First-principles data

Formula	Space group	Case	Theory	Remark	Substitution energy [eV]
ordered Ga0.5Al0.5As0.75Sb0.25	P3m1, #156	Si dopant on an Al site (Si_Al) (site 2 of 2), 1 of 8 replaced	vdW-DF3-opt1	doubtful: it includes the strain energy of another functional's geometry	1.66
CuAlSTe	I212121	Cd substituting for Al, 1 in 8	N12	doubtful: it includes the strain energy of another functional's geometry	0.82
NiPtRhW	I-4m2, #119	Zn dopant on a Pt site (Zn_Pt), 1 of 8 replaced	PET-OMat-S (machine-learned potential)	-	0.92
MoTa2Zr2C5	Imm2, #44	Se dopant on a C site (Se_C) (site 2 of 5), 1 of 15 replaced	r2SCAN	-	1.05
Au7ZnIn2Sb2	Fmmm	Ni substituting for Au (6-fold site), 1 in 14	r²SCAN+rVV10	-	0.25
Pd2Si	P31m, #157	Li dopant on a Si site (Li_Si) (site 2 of 2), 1 of 9 replaced	PET-OMat-S (machine-learned potential)	-	0.57
ordered CuBS1.5Se0.5	C2, #5	P dopant on a S site (P_S) (site 2 of 2), 1 of 12 replaced	PBEsol	-	1.05
Al9Cu2Pt4	P-1, #2	Mn dopant on a Cu site (Mn_Cu), 1 of 4 replaced	PBEsol	-	-0.04
CdHgZn2Te4	R3m	Mg substituting for Zn (site 2 of 2), 1 in 8	r²SCAN+SOC	doubtful: it includes the strain energy of another functional's geometry	-0.99
Cd3BeS4	P-43m, #215	P dopant on a S site (P_S), 1 of 16 replaced	r²SCAN+D3(BJ)-ATM	doubtful: it includes the strain energy of another functional's geometry	2.83
InPd9Nb2	P4/mmm, #123	Zn dopant on a Pd site (Zn_Pd) (site 4 of 4), 1 of 18 replaced	OFR2	doubtful: it includes the strain energy of another functional's geometry	0.85
Mg2GeSiN4	Pmn21	In substituting for Si, 1 in 4	PBEsol	-	5.23